formula; space group; case; theory; remark; magnetic moment per atom [Bohr magnetons per atom]; measured
CoSi2; P6/mmm, #191; -; WC; -; 0.00; -
PdNi; P-6m2; +2.25% biaxial strain in the (10-10) plane, other dimensions held; SCAN; doubtful: the cells may be in different spin or electronic states, so their differences needn't come from the stated change; 0.61; -
CuNi2O3; I4/mmm, #139; -; GGA-PBE; -; 0.55; -
brownmillerite Sr2Fe2O5; Ima2, #46; AFM stacking of FM (100) layers; GGA-PBE; -; 0.06; -
Bi2RuFeO6; R3, #146; -1% isotropic strain within the (0001) plane; GGA-PBEsol; -; 0.39; -
Cs2MnTe2; Ibam, #72; -; r²SCANh; -; 1.00; -
AlBiFe2O6; R3; -; HSE; -; 0.00; -
Co5Pd2SiGe3; P-6m2, #187; at p = 6 GPa; GGA-PBE; -; 0.26; -
PbRuO3; Pm-3m; -; LDA; -; 0.10; -
Sr3TiRuO7; I4mm, #107; -4.5% isotropic strain within the (110) plane; GGA-PBEsol; -; 0.02; -
RbNiPbO4; Pnma; -; PBE+U; -; 0.00; -
Sr2CrPbO6; Fm-3m, #225; -; r²SCAN; -; 0.20; -
V2S5; Cmmm, #65; -; LDA; -; 0.10; -
CrTe2; -; 2D sheet, +1.6% uniaxial strain along the shortest lattice vector, other dimensions fixed; GGA-PBE; -; 0.79; -
HfW2VO8; P-4m2; -; r²SCAN; -; 0.14; -
MnFCl; F-43m, #216; -; GGA-PBE; not the ground state; 1.67; -
Cs2MnO2; Ibam; -; PBE+U; -; 0.00; -
Sr2ZrVO6; P4/mmm, #123; -; HSE; -; 0.10; -
LuVHg; I4mm, #107; -; GGA-PBE; not the ground state; 1.14; -
ReMoSSe3; P3m1, #156; -; GGA-PBE; -; 0.08; -
SbFeO3; R3m, #160; -; GGA-PBEsol; not the ground state; 0.67; -
CoCu; P4/mmm, #123; -; GGA-PBEsol; -; 0.84; -
L12 FeNi3; -; -; GGA-PBE; -; 1.18; saturation moment per atom = 1.2 μB (Cu3Au type, 0 K, ordered state)
Rh3Co3Al2; P-6m2, #187; -; r²SCAN; -; 0.88; -
NbV3S8; C2/m, #12; -; r²SCAN; -; 0.33; -
Cu2Co3MoO8; R-3m, #166; -; PBE+U; -; 0.50; -
TiBiAl2O6; R3, #146; -; WC; -; 0.10; -
SrNdV2O5; P4/mmm, #123; -; r²SCAN+rVV10; doubtful; 0.69; -
PdCrO2; C2/m, #12; -; HSE03; -; 0.00; -
KCdMn2F7; Imma, #74; -; PBE+U; -; 0.00; -
Rb4VS4; P-43m, #215; (110)-plane biaxial strain: +2%, cell clamped out of plane; GGA-PBE; -; 0.11; -
Li2MnNb3O8; R3m; -; GGA-PBE; -; 0.15; -